Calculated properties

## (11-20) WC-type vanadium nitride surface, 5.4 Å film
PBEsol results
surface energy σ: 3.6 J/m^2

## HfMoAs2 (space group #44), neutral vacant arsenic site (next to 4 Hf and 2 Mo), 36-atom cell
r²SCAN results
electronic density of states near the Fermi level (within about 0.4 eV): 0.308 states/eV per atom

## TiSnS2Te2 (space group #156), gallium-on-tin substitution, 1 in 4
optB88-vdW results
remark: doubtful: it includes the strain energy of another functional's geometry
ΔE_sub: -0.8 eV

## ordered Ga0.5Al0.5Sb0.5As0.5 (space group #160)
PBE results
average volume per atom: 27 Å3/atom

## NaSrIn3P4 (space group P-43m), Pb substituting for Na, 1 in 4
r²SCAN results
ΔE_sub: 2.8 eV

## La5Sb3 (space group #193), neutral vacant lanthanum site (5-fold site), 32-atom cell
PBEsol results
remark: doubtful
electronic density of states near the Fermi level (within about 0.4 eV): 1.018 states/eV per atom

## ordered In0.8Al0.2Sb (space group #8)
vdW-DF-C09 results
remark: doubtful: it includes the strain energy of another functional's geometry
formation energy from the elements: -0.1 eV atom⁻¹

## ordered Ge0.1875Si0.8125 (space group #1), aluminum-on-silicon substitution (site 4 of 13), 1 in 26
r²SCAN results
ΔE_sub: 0.8 eV